beta-gallium(III) oxide, lithium–calcium complex (Li_Ga–Ca_Ga), charge 0, spin 1/2, on the Ga site with 4 O at a mean 1.84 Å and the Ga site with 6 O at a mean 2.00 Å, about C1 symmetry, nucleus: Ga with 6 O at 1.92 to 2.18 Å, 2.18 Å from the atom with the most spin by DD-PBE0 on HSE06 geometries (remark: the isotropic part lacks core polarization) => isotropic ⁶⁹Ga hyperfine coupling a -15.8 MHz, axial ⁶⁹Ga hyperfine coupling b (A∥ = a + 2b) 0.96 MHz
gallium nitride, vacancy–cadmium complex (V_N–Cd_Ga), charge +1, spin 1/2, about Cs symmetry, nucleus: Ga with 4 N at 1.93 to 1.99 Å, 6.23 Å from the atom with the most spin, mean of 2 alike by HSE06 (remark: this charge is never the stable one; rough, as it's sensitive to the k-mesh; the isotropic part lacks core polarization) => isotropic ⁶⁹Ga hyperfine coupling a 21.8 MHz, axial ⁶⁹Ga hyperfine coupling b (A∥ = a + 2b) 1.43 MHz
gallium arsenide, zinc–silicon complex (Zn_Ga–Si_As), charge -1, spin 1/2, about C3v symmetry, nucleus: Ga with 4 As at 2.45 to 2.46 Å, 6.14 Å from the atom with the most spin, mean of 3 alike by PBEsol on HSE06 geometries (remark: the isotropic part lacks core polarization) => isotropic ⁶⁹Ga hyperfine coupling a 8.68 MHz, axial ⁶⁹Ga hyperfine coupling b (A∥ = a + 2b) 2.18 MHz
gallium phosphide, niobium at the gallium position (Nb_Ga), charge +1, spin 1/2, about D2d symmetry, nucleus: Ga with 4 P at 2.36 Å, 7.72 Å from the atom with the most spin, mean of 8 alike by r2SCAN on HSE06 geometries (remark: the isotropic part lacks core polarization; in a test radical the isotropic part was over 25% off the all-electron value) => isotropic ⁶⁹Ga hyperfine coupling a 4.02 MHz, axial ⁶⁹Ga hyperfine coupling b (A∥ = a + 2b) 0.25 MHz